DFT results

Within DFT-r2SCAN, Hf$_{2}$Ni$_{3}$CuAl$_{2}$ (11$\bar{2}$0) (P3m1, trigonal) (slab thickness = 8.2 Å) is found to have a surface energy of 2.25 J/m2.

Within DFT-r2SCAN, VMoN (100) (P4/nmm, tetragonal) (slab thickness = 5.8 Å) is found to have a surface energy of 2.70 J/m2.

Within DFT-HSE06, Mn$_{3}$Fe$_{4}$ (110) (C2/m, monoclinic) (slab thickness = 7.6 Å) (remark: doubtful: it includes the strain energy of another functional's geometry) is found to have a surface energy of 2.16 J/m2.

Within DFT-HSE06, TiZnGa (11$\bar{2}$0) (P$\bar{6}$m2, hexagonal) (slab thickness = 16.7 Å) (remark: doubtful: it includes the strain energy of another functional's geometry) is found to have a surface energy of 1.45 J/m2.